gallium zinc oxide (amorphous, 1 Ga per 5 Zn), O atom (bonded to 5 Zn; 3.65 Å from the defect) at interstitial H (charge +1; as a hydroxyl; nearest metals Ga at 2.5 Å, Zn at 2.6 Å, Zn at 2.9 Å, Zn at 2.9 Å and Zn at 3.0 Å)
functional: DFT (r2SCAN)
remark: not checked against measurements; a learned potential made the glass; without the cell's charged background, about 0.2 eV higher per unit of positive charge; with the core hole its sign may differ
initial-state chemical shift of the O 1s binding energy from its mean in the defect-free film: 0.03 eV
defect-induced initial-state shift in the O 1s binding energy of the same atom: 0.30 eV

amorphous 1:3:2 indium-gallium-zinc oxide, O atom (bonded to 3 Ga; 3.63 Å from the defect) at interstitial H (charge -1; as a hydroxyl; nearest metals Ga at 2.4 Å, Zn at 2.5 Å, In at 2.6 Å, Zn at 2.8 Å and Zn at 2.8 Å)
functional: DFT (r2SCAN)
remark: not checked against measurements; a learned potential made the glass; metals trap two of the electrons, and in HSE06 such forms are almost never as stable as charge +1; without the cell's charged background, about 0.2 eV higher per unit of positive charge; with the core hole its sign may differ
initial-state chemical shift of the O 1s binding energy from its mean in the defect-free film: -0.09 eV
defect-induced initial-state shift in the O 1s binding energy of the same atom: 0.02 eV

underdense amorphous InGaZnO4 of density 4.75 g/cm³, O atom (bonded to 2 In and 1 Zn; 3.00 Å from the defect) at two interstitial H from a split H2 (charge 0; as one H on metal and a hydroxyl; the metals nearest to either H are In at 1.7 Å, Zn at 2.4 Å, Zn at 2.4 Å, In at 2.8 Å and Zn at 3.4 Å)
functional: DFT (r2SCAN)
remark: not checked against measurements; a learned potential made the glass; the structure isn't a minimum in HSE06; with the core hole its sign may differ
initial-state chemical shift of the O 1s binding energy from its mean in the defect-free film: -0.09 eV
defect-induced initial-state shift in the O 1s binding energy of the same atom: 0.42 eV

amorphous In-Ga oxide (In:Ga = 3:1), O atom (bonded to 4 In; 3.14 Å from the defect) at an O vacancy holding two H (charge +2; as one H on metal and a hydroxyl; the missing O was bonded to 4 In; nearest metals In at 2.2 Å, In at 2.2 Å, In at 2.2 Å, In at 2.7 Å and In at 3.8 Å)
functional: DFT (r2SCAN)
remark: not checked against measurements; a learned potential made the glass; without the cell's charged background, about 0.2 eV higher per unit of positive charge; with the core hole its sign may differ
initial-state chemical shift of the O 1s binding energy from its mean in the defect-free film: 0.70 eV
defect-induced initial-state shift in the O 1s binding energy of the same atom: 0.26 eV

amorphous In-Ga-Zn oxide (In:Ga:Zn = 2:1:3), O atom (bonded to 1 Ga and 2 Zn; 3.70 Å from the defect) at an O vacancy holding one H (charge -1; as H on metal; the missing O was bonded to 1 In, 1 Ga and 1 Zn; nearest metals Zn at 1.7 Å, Ga at 1.7 Å, In at 2.3 Å, In at 2.8 Å and Zn at 3.2 Å)
functional: DFT (r2SCAN)
remark: not checked against measurements; a learned potential made the glass; it may ionize in a larger cell; metals trap two of the electrons, and in HSE06 such forms are almost never as stable as charge +1; without the cell's charged background, about 0.2 eV higher per unit of positive charge; with the core hole its sign may differ
initial-state chemical shift of the O 1s binding energy from its mean in the defect-free film: -0.28 eV
defect-induced initial-state shift in the O 1s binding energy of the same atom: -0.06 eV

indium gallium oxide (amorphous, 1 In per 1 Ga), O atom (bonded to 2 In and 1 Ga; 2.71 Å from the defect) at an O vacancy (charge +2; the missing O was bonded to 3 In and 1 Ga; nearest metals In at 2.4 Å, In at 2.5 Å, Ga at 2.7 Å, In at 2.7 Å and Ga at 3.2 Å)
functional: DFT (r2SCAN)
remark: not checked against measurements; a learned potential made the glass; the structure isn't a minimum in HSE06; without the cell's charged background, about 0.2 eV higher per unit of positive charge; with the core hole its sign may differ
initial-state chemical shift of the O 1s binding energy from its mean in the defect-free film: -0.66 eV
defect-induced initial-state shift in the O 1s binding energy of the same atom: -0.06 eV

amorphous 10:1:1 indium-gallium-zinc oxide, O atom (bonded to 3 In and 1 Zn; 2.75 Å from the defect) at interstitial H (charge -1; as H on metal; nearest metals Zn at 1.9 Å, Ga at 2.0 Å, In at 2.1 Å, In at 3.1 Å and In at 3.1 Å)
functional: DFT (r2SCAN)
remark: not checked against measurements; a learned potential made the glass; usually not the lowest form at this charge; without the cell's charged background, about 0.2 eV higher per unit of positive charge; with the core hole its sign may differ
initial-state chemical shift of the O 1s binding energy from its mean in the defect-free film: 0.42 eV
defect-induced initial-state shift in the O 1s binding energy of the same atom: -0.08 eV

indium gallium oxide (amorphous, 2 In per 1 Ga), O atom (bonded to 2 In and 1 Ga; 2.40 Å from the defect) at interstitial H (charge -1; as a hydroxyl; nearest metals In at 2.6 Å, In at 2.6 Å, Ga at 2.8 Å, Ga at 2.9 Å and In at 2.9 Å)
functional: DFT (r2SCAN)
remark: not checked against measurements; a learned potential made the glass; it may ionize in a larger cell; metals trap two of the electrons, and in HSE06 such forms are almost never as stable as charge +1; includes a lasting rearrangement of the glass; without the cell's charged background, about 0.2 eV higher per unit of positive charge; with the core hole its sign may differ
initial-state chemical shift of the O 1s binding energy from its mean in the defect-free film: 0.05 eV
defect-induced initial-state shift in the O 1s binding energy of the same atom: 0.00 eV

In2O3 (amorphous), O atom (bonded to 4 In; 3.98 Å from the defect) at an O vacancy holding one H (charge +1; as H on metal; the missing O was bonded to 4 In; nearest metals In at 2.3 Å, In at 2.4 Å, In at 2.5 Å, In at 2.5 Å and In at 3.0 Å)
functional: DFT (r2SCAN)
remark: not checked against measurements; a learned potential made the glass; without the cell's charged background, about 0.2 eV higher per unit of positive charge; with the core hole its sign may differ
initial-state chemical shift of the O 1s binding energy from its mean in the defect-free film: 0.72 eV
defect-induced initial-state shift in the O 1s binding energy of the same atom: 0.16 eV

amorphous 1:4:1 indium-gallium-zinc oxide, O atom (bonded to 1 In and 2 Ga; 3.35 Å from the defect) at an O vacancy holding one H (charge +1; as H on metal; the missing O was bonded to 3 Ga; nearest metals Ga at 1.7 Å, Ga at 1.9 Å, Ga at 2.4 Å, Ga at 3.6 Å and Ga at 3.8 Å)
functional: DFT (r2SCAN)
remark: not checked against measurements; a learned potential made the glass; without the cell's charged background, about 0.2 eV higher per unit of positive charge; with the core hole its sign may differ
initial-state chemical shift of the O 1s binding energy from its mean in the defect-free film: -0.39 eV
defect-induced initial-state shift in the O 1s binding energy of the same atom: 0.10 eV

amorphous 2:3:1 indium-gallium-zinc oxide, O atom (bonded to 1 In and 2 Ga; 3.86 Å from the defect) at interstitial H (charge +1; as a hydroxyl; nearest metals Zn at 2.3 Å, Zn at 2.4 Å, Ga at 2.4 Å, Ga at 2.5 Å and In at 3.0 Å)
functional: DFT (r2SCAN)
remark: not checked against measurements; a learned potential made the glass; without the cell's charged background, about 0.2 eV higher per unit of positive charge; with the core hole its sign may differ
initial-state chemical shift of the O 1s binding energy from its mean in the defect-free film: -0.07 eV
defect-induced initial-state shift in the O 1s binding energy of the same atom: -0.35 eV

gallium zinc oxide (amorphous, 1 Ga per 1 Zn), O atom (bonded to 2 Ga and 1 Zn; 2.48 Å from the defect) at interstitial H (charge -1; as H on metal; nearest metals Ga at 1.5 Å, Zn at 2.1 Å, Ga at 2.7 Å, Zn at 2.9 Å and Ga at 3.1 Å)
functional: DFT (r2SCAN)
remark: not checked against measurements; a learned potential made the glass; usually not the lowest form at this charge; includes a lasting rearrangement of the glass; without the cell's charged background, about 0.2 eV higher per unit of positive charge; with the core hole its sign may differ
initial-state chemical shift of the O 1s binding energy from its mean in the defect-free film: -0.33 eV
defect-induced initial-state shift in the O 1s binding energy of the same atom: -0.15 eV

gallium zinc oxide (amorphous, 2 Ga per 1 Zn), O atom (bonded to 2 Ga and 1 Zn; 3.69 Å from the defect) at interstitial H (charge -1; as H on metal; nearest metals Ga at 1.6 Å, Zn at 1.8 Å, Zn at 3.0 Å, Ga at 3.4 Å and Ga at 3.4 Å)
functional: DFT (r2SCAN)
remark: not checked against measurements; a learned potential made the glass; usually not the lowest form at this charge; without the cell's charged background, about 0.2 eV higher per unit of positive charge; with the core hole its sign may differ
initial-state chemical shift of the O 1s binding energy from its mean in the defect-free film: 0.09 eV
defect-induced initial-state shift in the O 1s binding energy of the same atom: -0.01 eV

indium gallium oxide (amorphous, 1 In per 5 Ga), O atom (bonded to 3 Ga; 3.48 Å from the defect) (the higher in shift of 2 such) at an O vacancy (charge +2; the missing O was bonded to 3 Ga; nearest metals Ga at 2.2 Å, Ga at 2.6 Å, Ga at 2.9 Å, Ga at 3.1 Å and Ga at 3.1 Å)
functional: DFT (r2SCAN)
remark: not checked against measurements; a learned potential made the glass; without the cell's charged background, about 0.2 eV higher per unit of positive charge; with the core hole its sign may differ
initial-state chemical shift of the O 1s binding energy from its mean in the defect-free film: 0.64 eV
defect-induced initial-state shift in the O 1s binding energy of the same atom: 0.01 eV

indium zinc oxide (amorphous, 1 In per 3 Zn), O atom (bonded to 4 Zn; 2.93 Å from the defect) at an O vacancy (charge 0; the missing O was bonded to 4 Zn; nearest metals Zn at 1.2 Å, Zn at 1.5 Å, Zn at 2.6 Å, Zn at 3.0 Å and Zn at 3.0 Å)
functional: DFT (r2SCAN)
remark: not checked against measurements; a learned potential made the glass; it may ionize in a larger cell; includes a lasting rearrangement of the glass; with the core hole its sign may differ
initial-state chemical shift of the O 1s binding energy from its mean in the defect-free film: -0.07 eV
defect-induced initial-state shift in the O 1s binding energy of the same atom: 0.04 eV

amorphous 1:3:6 indium-gallium-zinc oxide, O atom (bonded to 2 Ga and 1 Zn; 2.73 Å from the defect) at interstitial H (charge -1; as H on metal; nearest metals Zn at 1.7 Å, Ga at 1.9 Å, Zn at 2.1 Å, Ga at 2.4 Å and Zn at 2.9 Å)
functional: DFT (r2SCAN)
remark: not checked against measurements; a learned potential made the glass; usually not the lowest form at this charge; without the cell's charged background, about 0.2 eV higher per unit of positive charge; with the core hole its sign may differ
initial-state chemical shift of the O 1s binding energy from its mean in the defect-free film: 0.01 eV
defect-induced initial-state shift in the O 1s binding energy of the same atom: -0.13 eV

indium zinc oxide (amorphous, 1 In per 1 Zn), O atom (bonded to 4 In; 2.95 Å from the defect) at an O vacancy holding two H (charge 0; as two H on metals; the missing O was bonded to 2 In and 2 Zn; nearest metals Zn at 2.0 Å, In at 2.1 Å, Zn at 2.5 Å, In at 2.7 Å and In at 3.4 Å)
functional: DFT (r2SCAN)
remark: not checked against measurements; a learned potential made the glass; the structure isn't a minimum in HSE06; with the core hole its sign may differ
initial-state chemical shift of the O 1s binding energy from its mean in the defect-free film: -0.24 eV
defect-induced initial-state shift in the O 1s binding energy of the same atom: -0.06 eV

amorphous 4:1:1 indium-gallium-zinc oxide, O atom (neighbours Ga at 1.87 Å (which has 4 O), Ga at 1.98 Å (4 O), Zn at 2.05 Å (3 O), In at 2.18 Å (5 O); 2.54 Å from the defect) at an O vacancy (charge 0; the missing O was bonded to 2 In, 1 Ga and 1 Zn; nearest metals Zn at 1.7 Å, Ga at 1.7 Å, In at 2.4 Å, In at 2.4 Å and Ga at 3.3 Å)
functional: DFT (r2SCAN)
remark: not checked against measurements; a learned potential made the glass; with the core hole its sign may differ
initial-state chemical shift of the O 1s binding energy from its mean in the defect-free film: 0.89 eV
defect-induced initial-state shift in the O 1s binding energy of the same atom: 0.37 eV

amorphous 5:1:3 indium-gallium-zinc oxide, O atom (neighbours Zn at 1.97 Å (which has 5 O), In at 2.12 Å (5 O), In at 2.14 Å (5 O), Zn at 2.27 Å (5 O)), quenched, defect-free, sample ID 6
functional: DFT (r2SCAN)
remark: not checked against measurements; a learned potential made the glass
initial-state chemical shift of the O 1s binding energy from its mean in the defect-free film: -0.09 eV

gallium zinc oxide (amorphous, 5 Ga per 1 Zn), O atom (bonded to 2 Ga and 1 Zn; 2.73 Å from the defect) at interstitial H (charge +1; as a hydroxyl; nearest metals Ga at 2.3 Å, Zn at 2.3 Å, Ga at 2.6 Å, Ga at 2.7 Å and Ga at 2.8 Å)
functional: DFT (r2SCAN)
remark: not checked against measurements; a learned potential made the glass; includes a lasting rearrangement of the glass; without the cell's charged background, about 0.2 eV higher per unit of positive charge; with the core hole its sign may differ
initial-state chemical shift of the O 1s binding energy from its mean in the defect-free film: 0.07 eV
defect-induced initial-state shift in the O 1s binding energy of the same atom: 0.11 eV

indium zinc oxide (amorphous, 1 In per 2 Zn), O atom (bonded to 1 In and 2 Zn; to 1 In and 3 Zn without the defect; 1.48 Å from the defect) at interstitial H (charge +1; as a hydroxyl; nearest metals Zn at 2.3 Å, Zn at 2.4 Å, Zn at 2.5 Å, In at 2.6 Å and Zn at 2.7 Å)
functional: DFT (r2SCAN)
remark: not checked against measurements; a learned potential made the glass; includes a lasting rearrangement of the glass; without the cell's charged background, about 0.2 eV higher per unit of positive charge; with the core hole its sign may differ
initial-state chemical shift of the O 1s binding energy from its mean in the defect-free film: 0.07 eV
defect-induced initial-state shift in the O 1s binding energy of the same atom: 0.20 eV

amorphous 3:1:1 indium-gallium-zinc oxide, O atom (bonded to 3 In; 3.93 Å from the defect) at interstitial H (charge -1; as a hydroxyl; nearest metals In at 2.6 Å, Zn at 2.8 Å, In at 2.8 Å, In at 2.9 Å and In at 3.0 Å)
functional: DFT (r2SCAN)
remark: not checked against measurements; a learned potential made the glass; it may ionize in a larger cell; metals trap two of the electrons, and in HSE06 such forms are almost never as stable as charge +1; includes a lasting rearrangement of the glass; without the cell's charged background, about 0.2 eV higher per unit of positive charge; with the core hole its sign may differ
initial-state chemical shift of the O 1s binding energy from its mean in the defect-free film: -0.96 eV
defect-induced initial-state shift in the O 1s binding energy of the same atom: -0.38 eV

indium zinc oxide (amorphous, 2 In per 1 Zn), O atom (bonded to 4 In; 2.95 Å from the defect) at an O vacancy with one H 2.5 Å away (charge -1; as H on metal; the missing O was bonded to 4 In; the metals nearest to the vacant site are In at 1.6 Å, In at 1.9 Å, In at 2.4 Å, In at 2.6 Å and Zn at 3.6 Å)
functional: DFT (r2SCAN)
remark: not checked against measurements; a learned potential made the glass; it may ionize in a larger cell; metals trap two of the electrons, and in HSE06 such forms are almost never as stable as charge +1; without the cell's charged background, about 0.2 eV higher per unit of positive charge; with the core hole its sign may differ
initial-state chemical shift of the O 1s binding energy from its mean in the defect-free film: 0.19 eV
defect-induced initial-state shift in the O 1s binding energy of the same atom: 0.08 eV

Ga2O3 (amorphous), O atom (bonded to 3 Ga; 2.64 Å from the defect) at interstitial H (charge -1; as H on metal; nearest metals Ga at 1.6 Å, Ga at 2.5 Å, Ga at 3.0 Å, Ga at 3.2 Å and Ga at 3.3 Å)
functional: DFT (r2SCAN)
remark: not checked against measurements; a learned potential made the glass; usually not the lowest form at this charge; includes a lasting rearrangement of the glass; without the cell's charged background, about 0.2 eV higher per unit of positive charge; with the core hole its sign may differ
initial-state chemical shift of the O 1s binding energy from its mean in the defect-free film: -0.44 eV
defect-induced initial-state shift in the O 1s binding energy of the same atom: 0.10 eV